Simulation summary

r²SCAN run on monoclinic AcNF (C2/m, monoclinic) finished: electron DOS effective mass = 1.6 mₑ, effective conduction band density of states (300 K) = 5e+19 per cm³, E_CB2 − E_CB1 = 1.95 eV, mh = 1.1 mₑ, mdh* = 2.4 mₑ, NV (300 K) = 9.4e+19 per cm³
r²SCAN+rVV10 run on orthorhombic PtO₂ (Cmce, orthorhombic) finished: mean Pt Bader volume = 13.3 Å³, mean O Bader volume = 11.1 Å³
r²SCAN run on tetragonal Sr₂Mg₄AlSn₃ (P4̄m2, tetragonal) finished: Mg–Sn nearest-neighbor distance = 2.78 Å, Mg–Al nearest-neighbor distance = 2.87 Å, Sr–Mg nearest-neighbor distance = 3.59 Å
r²SCAN+rVV10 shifted to the HSE06 gap run on Te2SeO7 (Pmn21) finished: RI at 589 nm (along a) = 2.04, index of refraction for b-polarized light (589 nm) = 2.09, refractive index along the c axis at 589 nm = 2.03
r²SCAN+rVV10 run on C30H24Cl2CuN4O2 (P-1) finished: mean atoms-in-molecules (AIM) charge on N = -1.30 e, mean atoms-in-molecules (AIM) charge on H = 0.08 e, mean atoms-in-molecules (AIM) charge on Cu = 1.07 e, mean atoms-in-molecules (AIM) charge on C = 0.20 e, mean atoms-in-molecules (AIM) charge on O = -1.20 e, mean atoms-in-molecules (AIM) charge on Cl = -0.65 e
r²SCAN run on tetragonal Ti₅MnFe₄ (P4/mmm, tetragonal) finished: modulus of rigidity = 102 GPa, E = 257 GPa, Poisson's ratio = 0.26, crystal density = 6.73 g/cc, bulk modulus = 176 GPa, universal anisotropy index (5G_V/GR + KV/KR − 6) = 0.37
r²SCAN+rVV10 run on orthorhombic C₁₄H₁₀CdN₆Zn (Cccm, orthorhombic) finished: band-gap shift per unit pressure = -180 meV/GPa, calculated bandgap volume deformation potential αV = 3.07 eV, calculated direct-gap volume deformation potential aV = 2.51 eV, bulk modulus = 17.1 GPa
r²SCAN run on tetragonal Ti₂CoIr₂AgAl₂ (P4̄m2, tetragonal) (remark: metallic, and in good metals electrons carry most of the heat) finished: bulk/shear modulus ratio = 2.46, longitudinal speed of sound = 5.45 km s⁻¹, shear-wave speed cs = 2.80 km s⁻¹, vm = 3.13 km s⁻¹, θ_Debye = 384 K, minimum phonon thermal conductivity = 1.0 W/m-K
r²SCAN run on rhombohedral TlBi₂NbO₆ (R3, rhombohedral) finished: calculated Eg^dir = 3.29 eV, calculated band gap in the presence of spin-orbit coupling = 2.95 eV
r²SCAN run on trigonal BiGaWO₆ (P3̄1c, trigonal) finished: calculated Eg^dir = 2.02 eV, calculated band gap in the presence of spin-orbit coupling = 1.67 eV
r²SCAN run on monoclinic Pd₃Cu₂Zn₄ (C2/m, monoclinic) finished: DOS at EF = 0.28 per eV per atom
r²SCAN run on tetragonal Ba₂Au₃In₄Ge (P4̄m2, tetragonal) finished: ρλ figure of merit along the worst transport axis = 48.6 ×10⁻¹⁶ Ω m²
r²SCAN+U shifted to the HSE06 gap run on monoclinic SrGaUO₅ (C2/c, monoclinic) finished: refractive index in the long-wavelength limit = 1.88, electronic dielectric constant = 3.55, refractive index n (λ = 589 nm) = 1.92, birefringence Δn at long wavelengths = 0.027, refractive-index anisotropy at 589 nm = 0.029, Vd = 37
r²SCAN run on Hf2AuZn2 (P4/mbm) finished: ρλ figure of merit along the worst transport axis = 35.6 ×10⁻¹⁶ Ω m²
r²SCAN run on tetragonal MnPd₄PtP (P4/mmm, tetragonal) finished: intensity reflection coefficient at 450 nm = 54 %, intensity reflection coefficient at 550 nm = 59 %, intensity reflection coefficient at 633 nm = 60 %, intensity reflection coefficient at 650 nm = 59 %
r²SCAN with spin–orbit coupling run on Lu(SeO3)F (P21/m) finished: spin-orbit-induced spin splitting in the valence band = 0.00 meV, valence-band spin-splitting constant = 0.00 eV Å, SOC-induced conduction-band spin splitting = 0.00 meV, k-linear conduction-band spin-splitting coefficient = 0.00 eV Å
r²SCAN+rVV10 run on orthorhombic LiTl₂SnI₅ (Cmc2₁, orthorhombic) finished: Li–I nearest-neighbor distance = 2.67 Å, Sn–I nearest-neighbor distance = 3.12 Å, Tl–I nearest-neighbor distance = 3.41 Å
r²SCAN run on tetragonal Ba₂AgIn₄Ga₃ (P4̄m2, tetragonal) finished: In–Ga nearest-neighbor distance = 2.74 Å, Ag–In nearest-neighbor distance = 2.80 Å, Ba–Ga nearest-neighbor distance = 3.63 Å
r²SCAN+rVV10 run on trigonal YbTc₂O₈ (P3̄m1, trigonal) finished: mean Yb Bader volume = 13.6 Å³, mean Tc Bader volume = 10.8 Å³, mean O Bader volume = 16.0 Å³
r²SCAN+rVV10 run on trigonal RbKZrBr₆ (P3̄1c, trigonal) finished: electron effective mass = 14.00 mₑ
r²SCAN run on orthorhombic Ca₂InAlO₅ (Cmc2₁, orthorhombic) finished: Al–O nearest-neighbor distance = 1.77 Å, In–O nearest-neighbor distance = 2.15 Å, Ca–O nearest-neighbor distance = 2.34 Å
r²SCAN+rVV10 shifted to the HSE06 gap run on CaBr2·H2O (Pnma) finished: photon energy at which the direct absorption coefficient reaches 1 μm⁻¹ = 5.72 eV, calculated energy difference ΔE (absorption onset minus band gap) = 0.14 eV, photon energy at which the direct absorption coefficient reaches 10 μm⁻¹ = 6.30 eV, optical absorption coefficient for vertical transitions at a wavelength of 589 nm = 0.00 per μm, ideal solar cell efficiency for a 0.5 μm thick absorber with direct absorption only = 0.0 %
r²SCAN run on CaAuCdIn (Cmc21) finished: Ca-3d N(EF) per eV per Ca atom = 0.36, Au-5d N(EF) per eV per Au atom = 0.059, Cd-4d N(EF) per eV per Cd atom = 0.009, In-5s N(EF) per eV per In atom = 0.036, In-5p N(EF) per eV per In atom = 0.61
r²SCAN run on orthorhombic Nb₁₃W₃ (Amm2, orthorhombic) finished: plasma frequency ωp = 7.25 eV, root-mean-square Fermi velocity = 5.54 ×10⁵ m/s, ρλ = 5.63 ×10⁻¹⁶ Ω m², minimum unscreened plasma frequency = 7.22 eV, maximum plasma energy ħω_p = 7.27 eV, product of resistivity and electron mean free path along the most favourable axis = 5.58 ×10⁻¹⁶ Ω m²